Simulation summary

Crystal  Space group  System  Functional  Result
beta-Si3N4  P63/m  Mg on Si's site next to Si on N's site, charge 0, spin 1/2, on the N site with 3 Si at a mean 1.73 Å, about Cs symmetry, nucleus: N with 3 Si at 1.72 to 1.76 Å, 1.76 Å from the atom with the most spin, mean of 2 alike  DD-PBE0 on HSE06 geometries  ¹⁴N Fermi contact hyperfine constant 17.6 MHz; dipolar hyperfine coupling T of ¹⁴N (A∥ = A_iso + 2T) 2.35 MHz; ¹⁴N quadrupole coupling constant e²qQ/h -2.16 MHz; net spin within the atom's Voronoi cell 0.048 electrons
aluminum nitride  -  Ca_{Al}-Sc_{Al} associate, charge 0, spin 1/2, about C1 symmetry, nucleus: N with 4 Al at 1.86 to 1.90 Å, 2.79 Å from the atom with the most spin  HSE06  ¹⁴N Fermi contact hyperfine constant 3.61 MHz; dipolar hyperfine coupling T of ¹⁴N (A∥ = A_iso + 2T) 3.16 MHz; ¹⁴N quadrupole coupling constant e²qQ/h 0.09 MHz; net spin within the atom's Voronoi cell 0.054 electrons; s-projected spin magnetization within the atom's PAW sphere 0.002 electrons; p-orbital spin population in the atom's PAW sphere 0.041 electrons
wurtzite GaN  P63mc  Fe on Ga's site next to In on Ga's site, charge +1, spin 2, about Cs symmetry, nucleus: N with 1 Fe at 1.94 Å and 3 Ga at 1.98 to 1.99 Å, 1.94 Å from the atom with the most spin  PBEsol on HSE06 geometries  ¹⁴N Fermi contact hyperfine constant 4.40 MHz; dipolar hyperfine coupling T of ¹⁴N (A∥ = A_iso + 2T) -1.03 MHz; ¹⁴N quadrupole coupling constant e²qQ/h 0.60 MHz; net spin within the atom's Voronoi cell 0.145 electrons
BN (boron nitride)  #216  Cu-on-B substitution, charge 0, spin 1, about C2v symmetry, nucleus: N with 4 B at 1.54 to 1.57 Å, 3.93 Å from the atom with the most spin, mean of 4 alike  PBEsol on HSE06 geometries  ¹⁴N Fermi contact hyperfine constant 1.57 MHz; dipolar hyperfine coupling T of ¹⁴N (A∥ = A_iso + 2T) 0.59 MHz; ¹⁴N quadrupole coupling constant e²qQ/h -0.23 MHz; net spin within the atom's Voronoi cell 0.018 electrons
Si2N2O  Cmc21  Mn on Si's site, charge 0, spin 3/2, about C1 symmetry, nucleus: N with 2 Si at 1.71 to 1.72 Å and 1 Mn at 1.82 Å, 1.82 Å from the atom with the most spin  DD-PBE0 on HSE06 geometries  ¹⁴N Fermi contact hyperfine constant -6.34 MHz; dipolar hyperfine coupling T of ¹⁴N (A∥ = A_iso + 2T) -1.82 MHz; ¹⁴N quadrupole coupling constant e²qQ/h -2.71 MHz; net spin within the atom's Voronoi cell -0.022 electrons